Compound & Symmetry & Case & Functional & Remark & Result \\
\hline
ZrTaPtGe$_2$ & Cm, #8 & - & HSE06 hybrid DFT & - & calculated energy band gap 0.00 eV \\
ordered Cd$_{0.375}$Hg$_{0.125}$Mg$_{0.5}$S$_{0.25}$Se$_{0.75}$ & Cm, #8 & - & r2SCAN meta-GGA & - & cell volume per atom 26.7 Å^3/atom \\
YSI & Pmmn, #59 & - & mTASK & - & calculated energy band gap 4.25 eV \\
rock-salt ZrN & Fm$\bar{3}$m, #225 & substitutional C on the N site, substitution level 1/16 & DFT-LDA & - & density of states within about 0.4 eV of the Fermi energy 0.315 states/eV per atom \\
ordered In$_{0.8}$Ga$_{0.2}$P$_{0.8}$As$_{0.2}$(010) & Imm2, #44 & 8.2 Å thick film & TASK & - & calculated energy band gap 1.90 eV \\
Ni$_2$InBi & P$\bar{6}$m2, #187 & neutral Bi vacancy (site 1 of 2), 36-atom host supercell, chemical potentials taken from the elemental phases & DFT (PBEsol) & - & defect formation enthalpy ΔH$_f$ 2.10 eV \\
YInV$_2$O$_8$ & I$\bar{4}$m2, #119 & substitutional Nb on the vanadium site (site 2 of 2), substitution level 1/6 & r2SCAN+D3(BJ)-ATM & - & substitutional energy -0.11 eV \\
Fr4OCl2 & I4/mmm & (100) surface, 8.7 Å film & r2SCAN meta-GGA & - & CBM depth below vacuum 1.46 eV \\
ZrPd$_2$Si$_2$(010) & Cmc2$_1$, #36 & 11.2 Å thick film & r2SCAN+D3(BJ)-ATM+SOC & doubtful: it includes the strain energy of another functional's geometry & surface energy γ 2.16 J m-2 \\
LaAg$_5$ & F$\bar{4}$3m, #216 & neutral La-on-Ag antisite defect (16-fold site), 24-atom cell, La-rich growth conditions & BEEF-vdW & doubtful: it includes the strain energy of another functional's geometry & defect formation enthalpy ΔH$_f$ 0.85 eV \\
BaMg3Ga2 & P-1 & - & DFT (PBEsol) & - & density of states within about 0.4 eV of the Fermi energy 0.482 states/eV per atom \\
Na$_2$CdGeSe$_4$ & I$\bar{4}$, #82 & substitutional Ga on the Ge site, substitution level 1/4 & r2SCAN meta-GGA & - & unit-cell parameter a 6.796 Å; cell parameter along the c axis 9.812 Å; average nearest-neighbor distance at the 4-coordinate dopant site 2.403 Å; volume change per atom -0.990 % \\
YURh$_4$B$_4$C$_2$ & Cmmm, #65 & - & AM05 & doubtful: it includes the strain energy of another functional's geometry & E$_{form}$ -0.51 eV/atom \\
Cr4Rh4Ni5 & I4/m & (110) surface, 6.5 Å film & r2SCAN+rVV10 & - & density of states within about 0.2 eV of the Fermi energy 0.990 states/eV per atom; spin polarization near the Fermi level 58.88 %; maximum atom-resolved spin moment 3.168 Bohr magnetons \\
ScBiO$_3$ & P$\bar{1}$, #2 & neutral O vacancy (next to 1 Bi and 1 Sc), 30-atom supercell & r2SCAN meta-GGA & - & mean outward relaxation of the nearest neighbours around the defect 0.037 Å; maximum atomic displacement in the host lattice 0.545 Å \\
ordered Mg$_{0.2}$Cd$_{0.6}$Zn$_{0.2}$Te & R3m, #160 & - & PET-OMat-S+D3(BJ) (machine-learned potential) & - & cell volume per atom 33.0 Å^3/atom \\
HfTiIr2Ni4Ge4 & I4mm & - & BLYP & - & density of states within about 0.4 eV of the Fermi energy 0.859 states/eV per atom \\
NbV$_2$Ga$_2$ & P4/mbm, #127 & neutral vanadium-on-Nb antisite defect, 30-atom host supercell, chemical potentials taken from the elemental phases & HSE06 hybrid DFT & doubtful: it includes the strain energy of another functional's geometry & defect formation enthalpy ΔH$_f$ 0.58 eV \\
Hf$_3$Se$_2$ & I4/mmm, #139 & 2D form, number of layers: 1 & MS0 & doubtful: it includes the strain energy of another functional's geometry & E$_{form}$ -0.94 eV/atom \\
InSbO$_3$ & - & 2D form & HSE06 hybrid DFT & - & calculated width of the largest electronic gap close to E$_F$ 4.392 eV; calculated gap between the highest occupied and lowest unoccupied levels 4.392 eV \\
Ti$_4$CSb$_2$P & P$\bar{3}$m1, #164 & - & revTPSS & - & density of states within about 0.4 eV of the Fermi energy 0.615 states/eV per atom \\
Cd$_6$S$_2$Se$_3$Te(10$\bar{1}$0) & P31m, #157 & 19.3 Å thick film & HSE12s & - & calculated E$_g$ (direct) 2.121 eV \\
CsRbNiCl5 & Imm2 & - & SOGGA & - & cell volume per atom 29.7 Å^3/atom \\
scheelite-type BaWO$_4$(001) & - & 9.4 Å thick film & DFT-LDA & doubtful: it includes the strain energy of another functional's geometry & surface energy γ 0.52 J m-2 \\
Cd$_3$Zn$_4$O$_7$ & R3m, #160 & neutral Zn-on-Cd antisite defect (site 1 of 3), 42-atom host supercell, chemical potentials taken from the elemental phases & DFT (PBEsol) & - & defect formation enthalpy ΔH$_f$ -1.05 eV \\
SrPdP(11$\bar{2}$0) & P6$_3$/mmc, #194 & 8.2 Å thick film & r2SCAN meta-GGA & - & work function 3.52 eV \\
orthorhombic Cu$_2$GeSe$_3$ & - & substitutional S on the Se site (next to 3 Cu and 1 Ge), substitution level 1/15 & optB88-vdW & doubtful: it includes the strain energy of another functional's geometry & substitutional energy -0.46 eV \\
MnCuGa(10$\bar{1}$0) & P6$_3$/mmc, #194 & 10.6 Å thick film & r2SCAN meta-GGA & - & mean nearest-neighbour (NN) spacing 2.501 Å; film thickness measured between the outermost atomic centers 9.702 Å; shortest interatomic distance d$_{min}$ 2.380 Å \\
Sr(111) & Im$\bar{3}$m, #229 & 8.1 Å thick film & r2SCAN meta-GGA & - & density of states within about 0.2 eV of the Fermi energy 1.567 states/eV per atom \\
YRu$_4$P$_2$(001) & P4$_2$/mnm, #136 & 5.6 Å thick film & HSE12s & - & work function 4.42 eV \\
4Hb-TaSe$_2$ & - & substitutional Ga on the Ta site (site 2 of 2), substitution level 1/12 & DFT (PBEsol) & - & density of states within about 0.4 eV of the Fermi energy 0.541 states/eV per atom \\
ordered Hf$_{0.5}$Zr$_{0.5}$N & P$\bar{6}$m2, #187 & neutral Zr vacancy, 48-atom host supercell, chemical potentials taken from the elemental phases & DFT (PBEsol) & - & defect formation enthalpy ΔH$_f$ 4.39 eV \\